We ran GGA-PBEsol on ZrPd₂Cd (Fm3̄m, no. 225) (remark: without LO-TO splitting) and found that its highest-frequency Γ mode without LO–TO splitting is 170 cm-1.

When WSi₃C₄ (Amm2, no. 38) (-4.5% biaxial strain in the (001) plane, other dimensions held) is calculated with r²SCAN (remark: without LO-TO splitting), the highest-frequency Γ mode without LO–TO splitting is 933 cm-1.

When MgNi₃S₄ (P4̄3m, no. 215) (on the lattice of MnNi3S4) is calculated with r²SCAN (remark: without LO-TO splitting), the highest-frequency Γ mode without LO–TO splitting is 469 cm-1.

We ran GGA-PBEsol on K₂TeCl₄ (I4/mmm, no. 139) (remark: without LO-TO splitting) and found that its highest-frequency Γ mode without LO–TO splitting is 259 cm-1.

We ran r²SCAN on CuBiOTe (P4/nmm, no. 129) (-0.75% uniaxial strain along [100]) (remark: without LO-TO splitting) and found that its highest-frequency Γ mode without LO–TO splitting is 380 cm-1.

When Hf₂ZrRh (P4/mmm, no. 123) (-0.8% uniaxial strain along [110]) is calculated with r²SCAN (remark: without LO-TO splitting), the highest-frequency Γ mode without LO–TO splitting is 185 cm-1.

When Hf₂V₃Pt (R3̄m, no. 166) (-0.75% uniaxial strain along [0001]) is calculated with PET-OMAD-S (machine-learned potential) (remark: without LO-TO splitting), the highest-frequency Γ mode without LO–TO splitting is 323 cm-1.

We ran PET-MAD-S 1.6 (machine-learned potential) on BiInF₆ (R3̄, no. 148) (remark: doubtful: it relaxed to a cell whose proportions differ from the given one's by over 8%; without LO-TO splitting) and found that its highest-frequency Γ mode without LO–TO splitting is 539 cm-1.

We ran GGA-PBEsol on PdHgF₆ (R3̄, no. 148) (on the lattice of NiHgF6) (remark: without LO-TO splitting) and found that its highest-frequency Γ mode without LO–TO splitting is 583 cm-1.

We ran r2SCAN+D4 on Sr2P2O7 (C2/m) (remark: without LO-TO splitting) and found that its highest-frequency Γ mode without LO–TO splitting is 1106 cm-1.

We ran PET-OMAD-S (machine-learned potential) on Li₂MgSnSe₃S (P1, no. 1) (remark: without LO-TO splitting) and found that its highest-frequency Γ mode without LO–TO splitting is 374 cm-1.

We ran HSE on Ag2CdSiS4 (Pmn21) (remark: without LO-TO splitting) and found that its highest-frequency Γ mode without LO–TO splitting is 528 cm-1.

When TiSi₂C₃ (P3m1, no. 156) is calculated with PET-OMAD-S (machine-learned potential) (remark: without LO-TO splitting), the highest-frequency Γ mode without LO–TO splitting is 818 cm-1.

When HfZrO4 (Cmmm) (at 12 GPa) is calculated with GGA-PBEsol (remark: without LO-TO splitting), the highest-frequency Γ mode without LO–TO splitting is 844 cm-1.

We ran PBEsol+D3 on AsSBr (P2₁/m, no. 11) (remark: without LO-TO splitting) and found that its highest-frequency Γ mode without LO–TO splitting is 324 cm-1.

When AgInSSe (I212121) is calculated with r²SCAN (remark: without LO-TO splitting), the highest-frequency Γ mode without LO–TO splitting is 308 cm-1.

When LiBiTi₂O₆ (P4mm, no. 99) is calculated with SevenNet-0 (machine-learned potential) (remark: without LO-TO splitting), the highest-frequency Γ mode without LO–TO splitting is 790 cm-1.

We ran PET-OMat-S (machine-learned potential) on Cu₄Ni₂Sn₃Sb₃ (R32, no. 155) (+3% biaxial strain in the (11-20) plane, other dimensions held) (remark: without LO-TO splitting) and found that its highest-frequency Γ mode without LO–TO splitting is 193 cm-1.

We ran GGA-PBEsol on ScAuAg2 (P4mm) (remark: without LO-TO splitting) and found that its highest-frequency Γ mode without LO–TO splitting is 212 cm-1.

When orthorhombic copper zinc silicon sulfide (+2.25% uniaxial strain along [001]) is calculated with r²SCAN (remark: without LO-TO splitting), the highest-frequency Γ mode without LO–TO splitting is 513 cm-1.

We ran HSE on VWRhAu (Pmmm) (remark: without LO-TO splitting) and found that its highest-frequency Γ mode without LO–TO splitting is 241 cm-1.

We ran HSE on Ti₂NbSi₂ (P4/mbm, no. 127) (-1.5% uniaxial strain along [110]) (remark: without LO-TO splitting) and found that its highest-frequency Γ mode without LO–TO splitting is 484 cm-1.

We ran LDA on Zr2CuAs4 (P-4m2) (remark: without LO-TO splitting) and found that its highest-frequency Γ mode without LO–TO splitting is 255 cm-1.

When CdSnAsSb (R3m, no. 160) (+1.5% uniaxial strain along [0001]) is calculated with GGA-PBEsol (remark: without LO-TO splitting), the highest-frequency Γ mode without LO–TO splitting is 218 cm-1.

We ran HSE on LaCo₂Al₂B (P4/mmm, no. 123) (remark: without LO-TO splitting) and found that its highest-frequency Γ mode without LO–TO splitting is 527 cm-1.

When Zr3Nb2TiN6 (P3m1) is calculated with GGA-PBEsol (remark: without LO-TO splitting), the highest-frequency Γ mode without LO–TO splitting is 663 cm-1.

We ran MACE-MPA-0 (machine-learned potential) on InAl6Sb3As4 (C2/m) (at 8 GPa) (remark: without LO-TO splitting) and found that its highest-frequency Γ mode without LO–TO splitting is 288 cm-1.

When CrTiCN (R3m) (at 7.5 GPa) is calculated with PET-OMat-S (machine-learned potential) (remark: without LO-TO splitting), the highest-frequency Γ mode without LO–TO splitting is 693 cm-1.

When Y₂ZrC₃ (I4/mmm, no. 139) is calculated with HSE (remark: without LO-TO splitting), the highest-frequency Γ mode without LO–TO splitting is 532 cm-1.

We ran r²SCAN on molybdenum trisulfide (Imma, no. 74) (-2% biaxial strain in the (001) plane) (remark: without LO-TO splitting) and found that its highest-frequency Γ mode without LO–TO splitting is 464 cm-1.

We ran GGA-PBEsol on Ir₂CuZn (P4mm, no. 99) (+1.5% uniaxial strain along [100], other dimensions held) (remark: without LO-TO splitting) and found that its highest-frequency Γ mode without LO–TO splitting is 220 cm-1.

When V₅Si (R3̄m, no. 166) (on the lattice of Ti5Si) is calculated with HSE (remark: doubtful: a control may not isolate what it is meant to, or may not be quite as described; without LO-TO splitting), the highest-frequency Γ mode without LO–TO splitting is 367 cm-1.